Calculations on vacancy-mediated zinc diffusion in Ni₃Si (Pm3̄m, no. 221) (on the Ni sublattice, in a pair with one Ni vacancy) with RPBE on r2SCAN geometries (remark: not checked against measurements; an upper bound; activation energies built on it missed their lab check) yield a 3D migration barrier of 0.91 eV and an energy of the highest solute–vacancy exchange transition state above the lowest-energy solute–vacancy pair of 0.53 eV. With PBEsol on r2SCAN geometries, we obtain for rhodium interstitial migration in Mo₂C (Pbcn, no. 60) (axes a < c < b) (remark: not checked against measurements) an activation energy for migration in the [001] direction of 1.09 eV, a 3D migration barrier of 1.68 eV and a solution energy at the highest saddle point, relative to bulk Rh of 6.09 eV. With RPBE, we obtain for diffusion of the pair of substitutional W and a vacancy on Al sites along the Σ5 (310)[001] symmetric tilt grain boundary in CsCl-type IrAl (remark: not checked against measurements; not relaxed in its magnetic state) an energy barrier to migration along [001] of 2.23 eV, a lowest-direction migration energy relative to bulk of -1.37 eV and a migration barrier in the easiest direction minus the bulk's, plus the segregation energy of -2.66 eV. Calculations on vacancy-mediated niobium diffusion in RuTi (Pm3̄m, no. 221) (on the Ru sublattice, in a pair with one Ru vacancy) with RPBE on r2SCAN geometries (remark: not checked against measurements; a structure wasn't relaxed in its final electronic state; an upper bound; activation energies built on it missed their lab check) yield a 3D migration barrier of 3.79 eV and an energy of the highest solute–vacancy exchange transition state above the lowest-energy solute–vacancy pair of 2.30 eV. With r2SCAN meta-GGA, we obtain for diffusion of the C_N-V_N complex in c-BN (path: the lowest for long-range travel, charge 0) (remark: not checked against measurements) an activation energy for migration of 7.31 eV, a migration volume (positive if pressure raises the barrier) of 4.3 Å³, a dE_m/dε for in-plane biaxial strain, (001) plane (ε > 0 in tension, min. over orientations) of -346 meV/%, a highest slope of migration energy vs. tensile biaxial strain in the (001) plane among hop orientations of 165 meV/%, a (∂E_m/∂ε)_min over orientations, uniaxial stress along [110], tension positive of -235 meV/% and an upper limit over orientations of the slope of hopping barrier versus tensile strain, uniaxial loading along [110] of 172 meV/%. With r2SCAN meta-GGA, we obtain for silver interstitial migration in rhombohedral LaAlO₃ (R3̄c, no. 167) (path: the lowest for long-range travel, charge +2) (remark: not checked against measurements) an activation energy for migration of 1.95 eV. With optB86b-vdW on r2SCAN geometries, we obtain for Pt migration by the vacancy mechanism in NbSi2 (P6222) (on Nb's site, paired with a vacancy of Nb) (remark: not checked against measurements; an upper bound; activation energies built on it missed their lab check) an activation energy for migration in the [001] direction of 4.73 eV, an upper-bound activation energy for migration in three dimensions of 5.13 eV and an energy of the highest solute–vacancy exchange transition state above the lowest-energy solute–vacancy pair of 3.73 eV. Calculations on vacancy-mediated tungsten diffusion in Ni₂Si (Pnma, no. 62) (replacing nickel, paired with a nickel vacancy, b the shortest and c the longest axis) with optB86b-vdW on r2SCAN geometries (remark: not checked against measurements; activation energies built on it missed their lab check) yield an activation energy for migration in the [010] direction of 1.77 eV, an upper-bound activation energy for migration in three dimensions of 2.37 eV and an energy of the highest solute–vacancy exchange transition state above the lowest-energy solute–vacancy pair of 1.69 eV. With RPBE, we obtain for diffusion of the pair of substitutional S and a vacancy on Co sites in bulk fluorite CoSi2 (remark: not checked against measurements; a path might leave an antisite behind) a diffusion barrier of 2.10 eV. With r2SCAN meta-GGA, we obtain for diffusion of the pair of substitutional Cl and a vacancy on Si sites along the (114)[1-10] symmetric tilt grain boundary in C11b MoSi2 (remark: not checked against measurements) an energy barrier to migration along [11̄0] of 2.70 eV, an energy barrier to migration along [221̄] of 4.06 eV, a lowest-direction migration energy relative to bulk of 1.18 eV and a migration barrier in the easiest direction minus the bulk's, plus the segregation energy of -2.04 eV. Calculations on helium interstitial migration in rutile SnO₂ (P4₂/mnm, no. 136) (path: the lowest for long-range travel along one line, charge 0) with r2SCAN meta-GGA (remark: not checked against measurements) yield an activation energy for migration of 0.12 eV, a migration volume (positive if pressure raises the barrier) of 0.6 Å³, a dE_m/dε for in-plane biaxial strain, (001) plane (ε > 0 in tension) of -16 meV/% and a strain coefficient of the migration energy under uniaxial tension along [100] of -3 meV/%. Calculations on vacancy-mediated calcium diffusion in V₂N (P3̄1m, no. 162) (substituting for V, as a complex with a vacant V site) with PBEsol on r2SCAN geometries (remark: not checked against measurements; activation energies built on it missed their lab check) yield a 3D migration barrier of 3.59 eV and an energy of the highest solute–vacancy exchange transition state above the lowest-energy solute–vacancy pair of 3.43 eV. With RPBE, we obtain for diffusion of the pair of substitutional Ag and a vacancy on Ru sites along the Σ3 (111)[11̄0] symmetric tilt grain boundary in CsCl-type RuAl (remark: not checked against measurements) an energy barrier to migration along [11̄0] of 3.03 eV, an energy barrier to migration along [112̄] of 3.03 eV, a lowest-direction migration energy relative to bulk of 0.94 eV and a migration barrier in the easiest direction minus the bulk's, plus the segregation energy of -0.23 eV. Calculations on diffusion of the Cu self-interstitial in bulk θ-CuAl2 with RPBE (remark: the same calculation in r2SCAN missed its lab check) yield a diffusion barrier of 0.60 eV. With DFT (PBEsol), we obtain for diffusion of the pair of substitutional B and a vacancy on Si sites along the coincidence interface of Si-terminated NiSi2(111) with O-terminated α-quartz SiO2(0001) (7:4 surface unit cells, twist angle 19.1°, in-plane strain in SiO₂ of 2.4% and 2.4%) (remark: the same calculation in r2SCAN missed its lab check; an idealized interface; a lower path may exist) an energy barrier to migration along [1̄01] of 2.48 eV, an energy barrier to migration along [12̄1] of 2.48 eV, a lowest-direction migration energy relative to bulk of 1.06 eV and a migration barrier in the easiest direction minus the bulk's, plus the segregation energy of 0.30 eV. Calculations on vacancy-mediated manganese diffusion in RhAl (Pm3̄m, no. 221) (on the Rh sublattice, in a pair with one Rh vacancy) with r2SCAN meta-GGA (remark: not checked against measurements; an upper bound; activation energies built on it missed their lab check) yield a 3D migration barrier of 3.39 eV and an energy of the highest solute–vacancy exchange transition state above the lowest-energy solute–vacancy pair of 2.32 eV. Calculations on vacancy-mediated iridium diffusion in NiSi₂ (Fm3̄m, no. 225) (starting from Ir_Si + V_Si, lowest-energy pair with Ir moved to the Ni site) with RPBE on r2SCAN geometries (remark: not checked against measurements; an upper bound; activation energies built on it missed their lab check) yield a 3D migration barrier of 1.39 eV and an energy of the highest solute–vacancy exchange transition state above the lowest-energy solute–vacancy pair of 0.68 eV. Calculations on V migration by the interstitial mechanism in Ta2N (P-31m) with PBEsol on r2SCAN geometries (remark: not checked against measurements) yield a barrier to migration parallel to the (001) plane of 0.59 eV, a 3D migration barrier of 0.78 eV and a solution energy at the highest saddle point, relative to bulk V of 7.21 eV. Calculations on vacancy-mediated yttrium diffusion in Pd₂Si (P6̄2m, no. 189) (on the Pd sublattice, in a pair with one Pd vacancy) with PBEsol on r2SCAN geometries (remark: not checked against measurements; activation energies built on it missed their lab check) yield a barrier to migration parallel to the (001) plane of 1.38 eV, an upper-bound activation energy for migration in three dimensions of 2.47 eV and an energy of the highest solute–vacancy exchange transition state above the lowest-energy solute–vacancy pair of 0.88 eV. Calculations on rhodium interstitial migration in Ta₂AlC (P6₃/mmc, no. 194) with PBEsol on r2SCAN geometries (remark: not checked against measurements) yield a barrier to migration parallel to the (001) plane of 0.59 eV, an upper-bound activation energy for migration in three dimensions of 9.48 eV and a solution energy at the highest saddle point, relative to bulk Rh of 0.92 eV. With RPBE on r2SCAN geometries, we obtain for vacancy-mediated osmium diffusion in NbC (Fm3̄m, no. 225) (on the Nb sublattice, in a pair with one Nb vacancy) (remark: not checked against measurements; the ideal crystal is unstable in this method; activation energies built on it missed their lab check) a 3D migration barrier of 4.12 eV and an energy of the highest solute–vacancy exchange transition state above the lowest-energy solute–vacancy pair of 2.78 eV. With PBEsol on r2SCAN geometries, we obtain for vacancy-mediated yttrium diffusion in TiSi₂ (Fddd, no. 70) (substitutional on the Ti site, paired with V_Ti, lattice parameters a < b < c) (remark: not checked against measurements; an upper bound; activation energies built on it missed their lab check) an activation energy for migration in the [101̄] direction of 3.98 eV, an upper-bound activation energy for migration in three dimensions of 3.98 eV and an energy of the highest solute–vacancy exchange transition state above the lowest-energy solute–vacancy pair of 3.50 eV. Calculations on vacancy-mediated iron diffusion in PtAl₂ (Fm3̄m, no. 225) (on the Al sublattice, in a pair with one Al vacancy) with RPBE on r2SCAN geometries (remark: not checked against measurements; activation energies built on it missed their lab check) yield a 3D migration barrier of 0.85 eV and an energy of the highest solute–vacancy exchange transition state above the lowest-energy solute–vacancy pair of 0.77 eV. Calculations on Au migration by the vacancy mechanism in HfC (Fm-3m) (on Hf's site, paired with a vacancy of Hf) with PBEsol on r2SCAN geometries (remark: not checked against measurements; an upper bound; a lower path may be missing; activation energies built on it missed their lab check) yield a 3D migration barrier of 5.14 eV and an energy of the highest solute–vacancy exchange transition state above the lowest-energy solute–vacancy pair of 4.91 eV.